Task: estimate the HSE06 result for a vacancy of Ga in wurtzite GaN (P63mc) (charge 0, spin 3/2, about C3v symmetry, nucleus: Ga with 4 N at 1.92 to 1.96 Å, 1.92 Å from the atom with the most spin, mean of 6 alike).
Answer: CQ(⁶⁹Ga) 8.07 MHz, η_EFG 0.81, atomic spin population (Voronoi partitioning) -0.005 electrons, site-projected net spin of s character (PAW sphere) -0.005 electrons, p-projected spin magnetization within the atom's PAW sphere -0.008 electrons and d-projected spin magnetization within the atom's PAW sphere 0.008 electrons

Task: estimate the PBEsol on HSE06 geometries result for a vacancy–vacancy defect pair (V_Ga–V_O) in monoclinic Ga2O3 (charge 0, spin 1/2, on the Ga site with 4 O at a mean 1.84 Å and the O site with 3 Ga at a mean 1.91 Å, about Cs symmetry, nucleus: Ga with 4 O at 1.81 to 1.89 Å, 3.29 Å from the atom with the most spin, mean of 2 alike).
Answer: CQ(⁶⁹Ga) 17.3 MHz and atomic spin population (Voronoi partitioning) -0.001 electrons